Simulation summary

Formula, System, Theory, Remark, Result
bare (111)-oriented aluminum surface, "ordered monolayer of the carboxylic acid C12H24O3 (R-COOH → RCOO* + ½ H2, R = 11-hydroxyundecyl), areal density 4.84 nm⁻², 1-molecule supercell", BEEF-vdW on rev-vdW-DF2 geometries, not checked against measurements; a thicker slab binds a little more weakly, "reaction energy per molecule (from the uncoated surface and the gas, negative if favourable) -2.33 eV"
bare rutile SnO2(110), "ordered monolayer of the phosphonic acid C10H6F17O3P (R-PO(OH)2 → RPO3H* + H*, R = 1H,1H,2H,2H-perfluorodecyl, H* on a surface anion), 3.11 molecules per nm², 2 per cell", BEEF-vdW on rev-vdW-DF2 geometries, "not checked against measurements; sensitive to the slab's thickness; a proton has passed between the heads, so the equation gives their average form", "reaction energy per molecule (from the uncoated surface and the gas, negative if favourable) -3.43 eV"
bare Ta(110), "ordered monolayer of the thiol C6HF5S (R-SH → RS* + ½ H2, R = pentafluorophenyl), 4.35 molecules per nm², 2 per cell", rev-vdW-DF2, not checked against measurements, "reaction energy per molecule (from the uncoated surface and the gas, negative if favourable) -2.93 eV; reaction energy per area (from the uncoated surface and the gas, negative if favourable) -12.7 eV/nm²; work function of the uncoated surface 4.99 eV"
"bare tetragonal SrTiO3(001), TiO2-ended", "ordered monolayer of the carboxylic acid C19H38O2 (R-COOH → RCOO* + H*, R = octadecyl, H* on a surface anion), 4.95 molecules per nm², 3 per cell", r2SCAN+rVV10 on rev-vdW-DF2 geometries, not checked against measurements, "reaction energy per molecule (from the uncoated surface and the gas, negative if favourable) -3.44 eV"
bare (111)-oriented rhodium surface, "ordered monolayer of the alkyne C20H38 (R-C≡CH → RCC* + ½ H2, R = octadecyl), areal density 4.02 nm⁻², 1-molecule supercell", BEEF-vdW on rev-vdW-DF2 geometries, not checked against measurements, "reaction energy per molecule (from the uncoated surface and the gas, negative if favourable) -2.63 eV; work function of the uncoated surface 5.35 eV"
bare (111)-oriented iridium surface, "ordered monolayer of the phosphonic acid C18H39O3P (R-PO(OH)2 → RPO3* + H2, R = octadecyl), areal density 4.49 nm⁻², 2-molecule supercell", rev-vdW-DF2, not checked against measurements; a thicker slab probably binds a little more strongly, "reaction energy per molecule (from the uncoated surface and the gas, negative if favourable) -2.38 eV; reaction energy per area (from the uncoated surface and the gas, negative if favourable) -10.7 eV/nm²"
unfunctionalized NiAl(110), "ordered monolayer of the phosphonic acid C7H9O3P (R-PO(OH)2 → RPO3H* + ½ H2, R = benzyl), areal density 4.33 nm⁻², 2-molecule supercell", BEEF-vdW on rev-vdW-DF2 geometries, not checked against measurements, "reaction energy per molecule (from the uncoated surface and the gas, negative if favourable) -2.18 eV; work function of the uncoated surface 4.89 eV"
unfunctionalized GaN(10-10), "ordered monolayer of the thiol C11H24OS (R-SH → RS* + H*, R = 11-hydroxyundecyl, H* on a surface anion), areal density 3.04 nm⁻², 1-molecule supercell", optB88-vdW on rev-vdW-DF2 geometries, not checked against measurements, "reaction energy per molecule (from the uncoated surface and the gas, negative if favourable) -4.08 eV"